Computed values

## zinc blende silicon carbide, interstitial silicon (Siᵢ), 3C polytype, charge +3, spin 1/2, about C3v symmetry, nucleus: Si with 4 C at 1.81 to 2.01 Å and 1 Si at 2.40 Å, 2.4 Å from the atom with the most spin, mean of 3 alike
DD-PBE0 on HSE06 geometries results
remark: the cell is far too small for this state
net spin on the atom (in its Voronoi cell): 0.027 electrons

## monoclinic HfO2 (P21/c), F on O's site next to Ti on Hf's site, charge -1, spin 1, on the O site with 3 Hf at a mean 2.08 Å, about C1 symmetry, nucleus: F with 2 Hf at 2.10 to 2.22 Å and 1 Ti at 2.22 Å, part of the defect, 2.22 Å from the atom with the most spin
r2SCAN on HSE06 geometries results
net spin on the atom (in its Voronoi cell): 0.037 electrons

## HfZrO4 (Pc), Sr on Hf's site next to Ta on Hf's site, polar orthorhombic phase, Hf and Zr in alternate (001) planes, charge -2, spin 1/2, about C1 symmetry, nucleus: Sr with 8 O at 2.26 to 3.08 Å, part of the defect, 3.52 Å from the atom with the most spin
HSE results
net spin on the atom (in its Voronoi cell): 0.000 electrons